DFT results

titanium diphosphide in Pnma, He interstitial / r2SCAN (remark: in a cell of 24 atoms) / binding energy (BE) of one additional He atom -3.37 eV / V(host + one He atom) − V(host) 7.6 Å³
hcp cobalt in P6_3/mmc, He interstitial / r2SCAN / binding energy (BE) of one additional He atom -4.40 eV / V(host + one He atom) − V(host) 11.8 Å³ / difference in total cell magnetic moment (with minus without one interstitial He atom) 2.19 Bohr magnetons
Sn5Sr3 in Cmcm, He interstitial / r2SCAN / binding energy (BE) of one additional He atom -1.03 eV / V(host + one He atom) − V(host) 12.0 Å³ / difference in total cell magnetic moment (with minus without one interstitial He atom) 0.00 Bohr magnetons
Cu4GdSi4Zr in P4/mmm, He interstitial / r2SCAN / binding energy (BE) of one additional He atom -3.02 eV / V(host + one He atom) − V(host) 8.9 Å³ / difference in total cell magnetic moment (with minus without one interstitial He atom) 0.00 Bohr magnetons
O2PbZr2 in I4/mmm, He interstitial / r2SCAN (remark: in a cell of 20 atoms) / binding energy (BE) of one additional He atom -2.52 eV / V(host + one He atom) − V(host) 6.4 Å³
Hf3OZr6 in Cmc2_1, He interstitial / r2SCAN / binding energy (BE) of one additional He atom -2.49 eV / V(host + one He atom) − V(host) 7.4 Å³ / difference in total cell magnetic moment (with minus without one interstitial He atom) 0.00 Bohr magnetons
Ni13Pt2 in P-1, interstitial He / r2SCAN / binding energy (BE) of one additional He atom -1.86 eV / V(host + one He atom) − V(host) 4.4 Å³ / difference in total cell magnetic moment (with minus without one interstitial He atom) 0.05 Bohr magnetons
Ba2P3Zn2 in C2/m, He interstitial / r2SCAN+rVV10 / binding energy (BE) of one additional He atom -0.52 eV / V(host + one He atom) − V(host) 4.0 Å³ / difference in total cell magnetic moment (with minus without one interstitial He atom) 0.00 Bohr magnetons
zircon-type YAsO4 in I41/amd, interstitial He / r2SCAN (remark: in a cell of 12 atoms) / binding energy (BE) of one additional He atom -1.04 eV / V(host + one He atom) − V(host) 2.8 Å³
Hf2Si4Ti3 in P2_1/c, He interstitial / r2SCAN (remark: in a cell of 18 atoms) / binding energy (BE) of one additional He atom -2.81 eV / V(host + one He atom) − V(host) 5.1 Å³
MnP-type chromium phosphide in Pnma, He interstitial / PBEsol / binding energy (BE) of one additional He atom -4.33 eV / V(host + one He atom) − V(host) 7.0 Å³ / difference in total cell magnetic moment (with minus without one interstitial He atom) 0.00 Bohr magnetons
InNZr2 in P6_3/mmc, He interstitial / r2SCAN / binding energy (BE) of one additional He atom -2.75 eV / V(host + one He atom) − V(host) 5.0 Å³ / difference in total cell magnetic moment (with minus without one interstitial He atom) 0.00 Bohr magnetons